| crystal | system | theory | remark | result |
|---|---|---|---|---|
| face-centered cubic Cu(111) with randomly deposited, annealed N at an areal density of 5.6 atoms/nm² | mean value from 2 model surfaces, 89 Å² per periodic surface cell | LAK + Boltzmann transport | the same calculation in r2SCAN missed its lab check; some of the deposited atoms didn't stay | drift-momentum loss fraction 1 − p on electron scattering (specular = 0) 0.862; excess resistivity × film thickness per surface, thick-film limit 10.12 μΩ cm nm |
| hcp Ru(10-11) with one adsorbed F atom per cell | cut with its top layer 0.34 Å above the next, 105 Å² surface cell | LAK + Boltzmann transport | the same calculation in r2SCAN missed its lab check | drift-momentum loss fraction 1 − p on electron scattering (specular = 0) 0.620; one surface's contribution to (ρ − ρ_0)d in a thick film, averaged over all current directions 5.58 μΩ cm nm; thickness-normalised excess resistivity Δρ·d for one surface of a thick film, current in the [1-210] direction 5.11 μΩ cm nm; thickness-normalised excess resistivity Δρ·d for one surface of a thick film, current in the [10-1-2] direction 6.04 μΩ cm nm; σ_diff per defect 10.0 Å²; ρt (defective) − ρt (clean), scaled to an areal defect density of 1 nm⁻² 0.90 μΩ cm nm |
| Al/Mo(110) (bcc) with one Al adatom per cell | lateral cell area of 112 Å² | PBEsol + Boltzmann transport | the same calculation in r2SCAN missed its lab check | drift-momentum loss fraction 1 − p on electron scattering (specular = 0) 0.369; one surface's contribution to (ρ − ρ_0)d in a thick film, averaged over all current directions 3.78 μΩ cm nm; thickness-normalised excess resistivity Δρ·d for one surface of a thick film, current in the [001] direction 4.40 μΩ cm nm; thickness-normalised excess resistivity Δρ·d for one surface of a thick film, current in the [1-10] direction 3.15 μΩ cm nm; σ_diff per defect 29.2 Å²; ρt (defective) − ρt (clean), scaled to an areal defect density of 1 nm⁻² 3.00 μΩ cm nm |